DFT results

With DD-PBE0 on r2SCAN geometries, we obtain for barium interstitial in amorphous InGaZnO₄ (total charge +2, E_F halfway between the band edges, sample mean over cells with the metal at each cell's lowest-energy site) (remark: not checked against measurements; a learned potential made the glass) a solution energy referenced to the isolated Ba atom of -7.66 eV.

Calculations on tin interstitial in amorphous Ta₇₅Si₂₅ (atom relaxed after insertion at the largest voids, unweighted mean over sites) with RPBE on r2SCAN geometries (remark: not checked against measurements; a learned potential made the glass) yield a solution energy referenced to bulk Sn of 2.10 eV.

Calculations on an added Ga atom in organosilicate glass (SiCOH), methyl-to-silicon ratio 2:3 (total charge +2, E_F halfway between the band edges, sample mean over cells with the metal at each cell's lowest-energy site) with PBEsol on r2SCAN geometries (remark: not checked against measurements; the glass is a bond-switching model) yield a solution energy referenced to bulk Ga of 4.70 eV and a solution energy referenced to the isolated Ga atom of 1.63 eV.

With DD-PBE0 on r2SCAN geometries, we obtain for gallium interstitial in amorphous AlN (charge state 0, averaged over the lowest-energy site in each cell) (remark: not checked against measurements; a learned potential made the glass; charge or spin leaves the guest in some cells) a solution energy referenced to the isolated Ga atom of -0.64 eV.

Calculations on one F atom captured by the W monovacancy in WN [No. 221] (F with 3 W in its first shell, host N relaxed away from lattice positions, W vacancy formation included, HF dissociating into dissolved F and free H₂, elemental W reference) with r²SCAN (remark: not checked against measurements) yield a dissolution energy neglecting zero-point vibrations of 2.37 eV and a zero-point-corrected energy of solution ΔE_sol of 2.32 eV.

Calculations on ruthenium interstitial in amorphous Si₃N₄ (total charge -1, E_F halfway between the band edges, sample mean over cells with the metal at each cell's lowest-energy site) with DD-PBE0 on r2SCAN geometries (remark: not checked against measurements; a learned potential made the glass; the guest binds to a flaw of the glass in some cells) yield a solution energy referenced to the isolated Ru atom of -3.18 eV.

With r2SCAN+rVV10, we obtain for one triplet O2 molecule in amorphous SiN:H containing 20 at.% hydrogen (modeled as Si₄₄N₆₂H₂₆) (most stable location in one simulation box, center-to-nearest-atom distance in undisturbed glass: 2.03 Å, shortest contact: O···H 1.89 Å) (remark: not checked against measurements; the glass is a bond-switching model; the search can miss sites where the gas takes an electron or reacts) a gas insertion energy E_ins (w.r.t. the free gas, negative for binding) of 0.10 eV and a solution-energy zero-point correction ΔE_ZPE of 0.04 eV.

With r2SCAN+rVV10, we obtain for one HCl molecule in hydrogenated amorphous silicon, with 10% H (modelled as H12Si108) (at one cell's lowest site, centred 2.52 Å from the nearest atom of the undisturbed glass, closest contact H to Si 2.49 Å) (remark: not checked against measurements; a learned potential made the glass; for the intact gas, which may also react with the glass) a gas insertion energy E_ins (w.r.t. the free gas, negative for binding) of -0.32 eV and a solution-energy zero-point correction ΔE_ZPE of 0.03 eV.

Calculations on the O interstitial (Oᵢ) in W [No. 223] (ground-state configuration, O adjacent to 5 W, O₂ gas as the O reservoir) with PBEsol on rescaled r2SCAN geometries (remark: the same calculation in r2SCAN missed its lab check on heats of solution) yield a dissolution energy neglecting zero-point vibrations of -0.60 eV and an impurity solution energy after r2SCAN zero-point correction of -0.54 eV.

Calculations on an extra La atom in amorphous SiOCN with 11% H (charge +3, Fermi level at mid-gap, mean over cells' lowest sites) with DD-PBE0 on r2SCAN geometries (remark: not checked against measurements; the glass is a bond-switching model) yield a solution energy referenced to the isolated La atom of -3.93 eV.

With r2SCAN+rVV10 on r2SCAN geometries, we obtain for one excess Sb atom in hydrogenated a-SiN at 20 at.% H (total charge +3, E_F halfway between the band edges, sample mean over cells with the metal at each cell's lowest-energy site) (remark: not checked against measurements; the glass is a bond-switching model; the guest binds to a flaw of the glass in some cells) a solution energy referenced to bulk Sb of 5.42 eV and a solution energy referenced to the isolated Sb atom of 2.63 eV.

With r²SCAN, we obtain for the Cl interstitial (Clᵢ) in TiSi₂ [No. 70] (energetically most favorable site, Cl from gaseous Cl₂ dislodges Si and takes its place, 5 Ti and 10 Si around Cl, host Si moved off regular sites) (remark: not checked against measurements) a dissolution energy neglecting zero-point vibrations of 3.38 eV and a zero-point-corrected energy of solution ΔE_sol of 3.41 eV.